Computed values

[AFQMC on cohesion (with the RPA's size correction)] orthorhombic BaZn2O3 (Immm, #71): cohesive energy from auxiliary-field quantum Monte Carlo = 4.24 eV per atom, relative correlation contribution to the cohesive energy = 41 %
[r²SCAN+rVV10] rock-salt stannous selenide: density = 6.12 g/cc, formation energy ΔEcp relative to the most competing phases = 38 meV per atom, crystal binding energy relative to isolated atoms = 3.50 eV per atom, D(EF) = 0.01 per eV per atom; vs lab value: SnSe (Pnma): density 6.179 g/cm³ (273 K), cohesive energy 619 kJ/mol (heats of formation)
[diffusion Monte Carlo on cohesion (with LDA's fixed nodes)] Mg3N2 (Ia-3): diffusion Monte Carlo cohesive energy = 3.761 eV per atom; vs lab value: cohesive energy 439.58 kcal/mol (0 K)
[HSE06 hybrid DFT] minrecordite CaZn(CO3)2: calculated min. direct gap = 7.14 eV
[derived from diffusion Monte Carlo on cohesion (with LDA's fixed nodes) and from the RPA on formation and cohesion (on r²SCAN's orbitals)] zinc-blende beryllium monosulfide (F-43m, #216): RPA underestimate of E_coh = 0.12 eV per atom
[the RPA on a reaction (on r²SCAN's orbitals)] tetragonal Ga2TeSe2 (I4_1md, #109): RPA energy of the decomposition reaction yielding solid selenium = 0.81 eV per Se atom
[r2SCAN meta-GGA] hexagonal TiWP2 (P-6m2, #187): bulk modulus B = 189 GPa
[r2SCAN meta-GGA] Li6O(PO4)Br (F-43m), (111) surface (remark: may be polar): surface energy = 0.91 J/m2